DFT results

amorphous SiO2 with 4.1 OH per nm², bis(2,4-dimethylpentadienyl)ruthenium adsorbed on a full inhibitor layer of bis(dimethylamino)dimethylsilane (bound by SiMe2(NMe2)2 + H* → SiC4H12N* + C2H7N; 2.1 per nm²), less one molecule per cell,, 1.45 nm² cell | transition-state theory on HSE06-D3(BJ)//r2SCAN+rVV10 (remark: not checked against measurements; one patch of a glass that a learned potential made; the reference layer relaxed to a lower form; the slab has a lower form; with estimated vibrations) | Arrhenius activation energy of molecular desorption (250 °C) 0.75 eV | log10 of the rate constant of molecular desorption in s⁻¹ (150 °C) 10.0 | log10 of the rate constant of molecular desorption in s⁻¹ (250 °C) 11.8 | log10 of the rate constant of molecular desorption in s⁻¹ (350 °C) 12.9
amorphous Si₃N₄ surface with 4.3 NH₂ nm⁻² and 4.3 NH nm⁻², methoxo(methyl)bis(methylcyclopentadienyl)hafnium adsorbed on a full inhibitor layer of acetylacetone (enol) (bound by Hacac + NH2* → C5H7O2* + NH3; 3.4 per nm²), 1.16 nm² supercell | transition-state theory on HSE06-D3(BJ)//r2SCAN+rVV10 (remark: not checked against measurements; one patch of a glass that a learned potential made; the slab has a lower form; with estimated vibrations) | Arrhenius activation energy of molecular desorption (250 °C) 0.72 eV | log10 of the rate constant of molecular desorption in s⁻¹ (150 °C) 10.2 | log10 of the rate constant of molecular desorption in s⁻¹ (250 °C) 11.9 | log10 of the rate constant of molecular desorption in s⁻¹ (350 °C) 12.9
bare Ru(0001), bis(ethylcyclopentadienyl)ruthenium adsorbed on a full inhibitor layer of butylphosphonic acid (bound by BuPO3H2 → PC4H10O3* + ½ H2; 5.7 per nm²), less one molecule per cell,, 1.57 nm² cell | transition-state theory on rev-vdW-DF2//r2SCAN+rVV10 (remark: not checked against measurements; the reference layer relaxed to a lower form; with estimated vibrations) | Arrhenius activation energy of molecular desorption (250 °C) 0.56 eV | log10 of the rate constant of molecular desorption in s⁻¹ (150 °C) 11.5 | log10 of the rate constant of molecular desorption in s⁻¹ (250 °C) 12.8
amorphous HfO2 with 6.7 OH per nm², (cyclopentadienyl)tris(dimethylamido)hafnium adsorbed on a full inhibitor layer of CF3COOH (bound by CF3COOH + OH* → C2O2F3* + H2O; 4.2 per nm²), 1.19 nm² cell | transition-state theory on ωB97M-V//r2SCAN+rVV10 (remark: not checked against measurements; one patch of a glass that a learned potential made; with estimated vibrations) | Arrhenius activation energy of molecular desorption (250 °C) 0.68 eV | log10 of the rate constant of molecular desorption in s⁻¹ (150 °C) 11.0 | log10 of the rate constant of molecular desorption in s⁻¹ (250 °C) 12.6
bare W(110) slab, dichlorobis(cyclopentadienyl)hafnium adsorbed on a full inhibitor layer of (dimethylamino)trimethylsilane (bound by SiMe3(NMe2) → SiC5H14N* + ½ H2; 2.0 per nm²), less one molecule per cell,, 1.48 nm² supercell | transition-state theory on r2SCAN+rVV10 (remark: not checked against measurements; with estimated vibrations) | Arrhenius activation energy of molecular desorption (250 °C) 1.92 eV | log10 of the prefactor of molecular desorption in s⁻¹ (250 °C) 18.8 | log10 of the rate constant of molecular desorption in s⁻¹ (150 °C) -4.1 | log10 of the rate constant of molecular desorption in s⁻¹ (250 °C) 0.3 | log10 of the rate constant of molecular desorption in s⁻¹ (350 °C) 3.2